{"formula": "CsSbF₄ (cesium tetrafluoroantimonate)", "sg": "C2", "case": "(100)-oriented surface, 15.1 Å thick film", "xc": "DFT (PBEsol)", "surface energy σ [J m-2]": 0.10}
{"formula": "(10-10)-oriented KLi₂AsBr₆ surface", "sg": "R-3", "case": "7.7 Å thick film", "xc": "DFT (PBEsol)", "surface energy σ [J m-2]": 0.19}
{"formula": "(010)-oriented In₂ZrTe₃ surface", "sg": "C2/m", "case": "6.4 Å thick film", "xc": "HSEsol", "remark": "doubtful: it includes the strain energy of another functional's geometry", "surface energy σ [J m-2]": 0.60}
{"formula": "(110)-oriented HfZr₅In₄ surface", "sg": "P4/mmm", "case": "6.6 Å thick film", "xc": "PET-OMat-S (machine-learned potential)", "surface energy σ [J m-2]": 1.27}
{"formula": "(11-20)-oriented Bi₂SbTe surface", "sg": "R-3m", "case": "11.5 Å thick film", "xc": "hybrid DFT (HSE06)", "remark": "doubtful: it includes the strain energy of another functional's geometry", "surface energy σ [J m-2]": 0.20}
{"formula": "(110)-oriented CsLiSeO₄ surface", "sg": "F-43m", "case": "11.5 Å thick film", "xc": "r2SCAN+rVV10", "surface energy σ [J m-2]": 0.35}
{"formula": "(010)-oriented PdNi₂Ge₂ surface", "sg": "Pm", "case": "5.5 Å thick film", "xc": "DFT (r2SCAN)", "surface energy σ [J m-2]": 1.47}
{"formula": "(110)-oriented V₂AuS₄ surface", "sg": "Imm2", "case": "15.3 Å thick film", "xc": "r2SCAN+SOC", "remark": "doubtful: it includes the strain energy of another functional's geometry", "surface energy σ [J m-2]": 0.93}
{"formula": "(10-10)-oriented Au₂Ag₇ surface", "sg": "P-62m", "case": "13.7 Å thick film", "xc": "r2SCAN+SOC", "remark": "doubtful: it includes the strain energy of another functional's geometry", "surface energy σ [J m-2]": 0.94}
{"formula": "NbNi3", "sg": "P63/mmc", "case": "(0001) surface, 8.5 Å film", "xc": "DFT (r2SCAN)", "surface energy σ [J m-2]": 2.30}
{"formula": "LaCoAl", "sg": "C2/m", "case": "(010) surface, 8.9 Å film", "xc": "DFT (PBEsol)", "surface energy σ [J m-2]": 1.44}
{"formula": "(010)-oriented CsLiCdO₂ surface", "sg": "P-1", "case": "5.6 Å thick film", "xc": "SCAN+rVV10", "remark": "doubtful: it includes the strain energy of another functional's geometry", "surface energy σ [J m-2]": 0.67}